Calculated properties

With AM05, we obtain for Pt5Rh [#123] ((001) biaxial strain, ε = +4.5%) a near-Fermi-level density of states (DOS, window half-width ≈ 0.2 eV) of 1.863 states/eV per atom.
With vdW-DF-cx, we obtain for Pt4RhV3 [#38] (under 12 GPa pressure) a near-Fermi-level density of states (DOS, window half-width ≈ 0.2 eV) of 0.978 states/eV per atom.
With DFT (LDA), we obtain for Sc3O [#182] ((0001) biaxial strain, ε = +0.5%) a near-Fermi-level density of states (DOS, window half-width ≈ 0.2 eV) of 1.473 states/eV per atom.
With r2SCAN+rVV10, we obtain for AuPt2Ni2Sc [#44] ((001) biaxial strain, ε = +2.4%) a near-Fermi-level density of states (DOS, window half-width ≈ 0.2 eV) of 0.750 states/eV per atom and a mean in-plane stress σ∥ (positive = tensile) of 6.273 GPa.
With TASK, we obtain for Cu3NiMg2 [#166] a near-Fermi-level density of states (DOS, window half-width ≈ 0.2 eV) of 0.321 states/eV per atom.
With BEEF-vdW, we obtain for Ta5Al [C2/m] a near-Fermi-level density of states (DOS, window half-width ≈ 0.2 eV) of 0.810 states/eV per atom.
With WC, we obtain for Pt2SrP2 [#139] a near-Fermi-level density of states (DOS, window half-width ≈ 0.2 eV) of 0.388 states/eV per atom.
Calculations on Ti2TaS2Se4 [#8] with DFT (PBEsol) yield a near-Fermi-level density of states (DOS, window half-width ≈ 0.2 eV) of 0.442 states/eV per atom.
Calculations on Bi3S4 [#12] with SCAN+rVV10 yield a near-Fermi-level density of states (DOS, window half-width ≈ 0.2 eV) of 0.264 states/eV per atom.
Calculations on Ru5ZrSi4 [#123] with SOGGA yield a near-Fermi-level density of states (DOS, window half-width ≈ 0.2 eV) of 0.382 states/eV per atom.
With rev-vdW-DF2, we obtain for Ge2RhSe2Te2 [#12] a near-Fermi-level density of states (DOS, window half-width ≈ 0.2 eV) of 0.372 states/eV per atom.
Calculations on Zr5Te4 [I4/m] (+1.6% biaxial strain in the (001) plane, other dimensions held) with vdW-DF-C09 yield a near-Fermi-level density of states (DOS, window half-width ≈ 0.2 eV) of 0.666 states/eV per atom.
Calculations on ReNb2S6 [#8] with rVV10 yield a near-Fermi-level density of states (DOS, window half-width ≈ 0.2 eV) of 0.443 states/eV per atom, a G_VRH of 32.34 GPa, an isotropic Young's modulus in the Voigt–Reuss–Hill (VRH) scheme of 81.19 GPa and a Poisson's ratio (Voigt–Reuss–Hill average) of 0.255.
Calculations on Ga2Ir3Sr [#191] ([1-100]–[11-20] shear strain: +1.12%) with SG4 (remark: doubtful) yield a near-Fermi-level density of states (DOS, window half-width ≈ 0.2 eV) of 0.521 states/eV per atom.
With DFT (PBEsol), we obtain for Sc4Pt2PdCu [R-3m] a near-Fermi-level density of states (DOS, window half-width ≈ 0.2 eV) of 0.637 states/eV per atom.
With TM, we obtain for ZrCu3S4 [P-43m] (-1% biaxial strain in the (001) plane) a near-Fermi-level density of states (DOS, window half-width ≈ 0.2 eV) of 1.019 states/eV per atom.